{"compound": "CaMgCu", "space_group": "P31m, #157", "system": "neutral Cu vacancy defect (VCu) (next to 6 Ca and 3 Mg), supercell size: 27 atoms", "method": "DFT-r2SCAN", "density of states within about 0.4 eV of the Fermi level [states/eV per atom]": 0.593}
{"compound": "Co2Pd5Ni5", "space_group": "C2/m, #12", "method": "DFT-r2SCAN", "density of states within about 0.4 eV of the Fermi level [states/eV per atom]": 0.986, "spin polarisation near the Fermi level [%]": -72.73, "largest spin moment on one atom [μB]": 2.097}
{"compound": "Y8GaSe4S3", "space_group": "R-3m, #166", "system": "substitutional I impurity at the Se site (ISe) (site 2 of 2), 25% I doping", "method": "TM", "density of states within about 0.4 eV of the Fermi level [states/eV per atom]": 0.358}
{"compound": "HfTe3 (hafnium tritelluride)", "space_group": "P-1, #2", "method": "rev-vdW-DF2", "density of states within about 0.4 eV of the Fermi level [states/eV per atom]": 0.350}
{"compound": "Mn3CuFe2Ge6", "space_group": "C2/m, #12", "method": "DFT-r2SCAN", "density of states within about 0.4 eV of the Fermi level [states/eV per atom]": 0.496, "spin polarisation near the Fermi level [%]": 7.12, "largest spin moment on one atom [μB]": 2.966, "energy of mixing from Mn2FeGe3 and Cu2FeGe3 in the Cmmm structure [meV/atom]": 12.66}
{"compound": "Ta2Mo", "space_group": "I4/mmm, #139", "system": "neutral Ta-on-Mo antisite (TaMo), supercell size: 27 atoms", "method": "DFT-PBEsol", "density of states within about 0.4 eV of the Fermi level [states/eV per atom]": 0.958}
{"compound": "NbRu2Al", "space_group": "Fm-3m", "system": "V substituting for Ru, 1 in 16", "method": "DFT-PBEsol", "density of states within about 0.4 eV of the Fermi level [states/eV per atom]": 0.222, "spin polarisation near the Fermi level [%]": -23.81, "net spin moment of the cell [μB]": 2.881, "largest spin moment on one atom [μB]": 1.804}
{"compound": "V2Nb2C3Si", "space_group": "P3m1, #156", "method": "TM", "density of states within about 0.4 eV of the Fermi level [states/eV per atom]": 0.543}
{"compound": "Y3PtZn2", "space_group": "P-3m1, #164", "method": "HSEsol", "density of states within about 0.4 eV of the Fermi level [states/eV per atom]": 0.471}
{"compound": "Ba2RuIrGa6", "space_group": "Fm-3m", "system": "Ni substituting for Ru, 1 in 4", "method": "DFT-r2SCAN", "density of states within about 0.4 eV of the Fermi level [states/eV per atom]": 0.344}
{"compound": "FeCo2Ga", "space_group": "Fm-3m, #225", "system": "substitutional Zn impurity at the Co site (ZnCo), 25% Zn doping", "method": "DFT-HSE06", "density of states within about 0.4 eV of the Fermi level [states/eV per atom]": 0.249, "spin polarisation near the Fermi level [%]": -20.39, "net spin moment of the cell [μB]": 11.16, "largest spin moment on one atom [μB]": 3.245}
{"compound": "Zr2Ni3CuGa2", "space_group": "P3m1", "system": "Pb substituting for Ga (next to 3 Cu and 3 Ni), 1 in 8", "method": "HSEsol", "density of states within about 0.4 eV of the Fermi level [states/eV per atom]": 0.414}
{"compound": "Rb2MoCl4Br2", "space_group": "I4/mmm", "method": "DFT (LDA)", "density of states within about 0.4 eV of the Fermi level [states/eV per atom]": 0.428, "spin polarisation near the Fermi level [%]": 98.60, "largest spin moment on one atom [μB]": 1.812}
{"compound": "IrZnGa4", "space_group": "I4/mcm, #140", "system": "neutral Ir vacancy defect (VIr), supercell size: 24 atoms", "method": "r²SCAN+SOC", "density of states within about 0.4 eV of the Fermi level [states/eV per atom]": 0.376}
{"compound": "Au3In4Bi3", "space_group": "P3m1, #156", "system": "substitutional Zn impurity at the Au site (ZnAu) (next to 3 Au and 4 In), substitution level 1/9", "method": "MS-B86bl", "density of states within about 0.4 eV of the Fermi level [states/eV per atom]": 0.398}
{"compound": "Mo5RuAl2", "space_group": "P-4m2, #115", "system": "substitutional Zn impurity at the Al site (ZnAl), substitution level 1/8", "method": "HSEsol", "density of states within about 0.4 eV of the Fermi level [states/eV per atom]": 0.416}